Calculations on a surface Ga atom (bonded to 3 O, and to Br of the adsorbate; 0.1 Å below the adsorbate-free surface's top heavy atom; Ga-O 1.81 to 1.87 Å, Ga-adsorbate Br 2.41 Å) beside reacted HBr (split into Br (on Ga) and H (on O)) on bare β-Ga2O3(010) (coverage 0.73 per nm²) with r²SCAN ΔSCF on r²SCAN+rVV10 geometries (remark: its lab check passed, but had no case like this; the surface is metastable, as it has a lower form; other products may be lower) yield a core-level Ga 2p3/2 binding-energy shift (relative to the substrate's own line) of 0.91 eV, an initial-state part of the Ga 2p3/2 shift (relative to the substrate's own line) of 0.98 eV and a final-state (screening) part of the Ga 2p3/2 shift (relative to the substrate's own line) of -0.07 eV.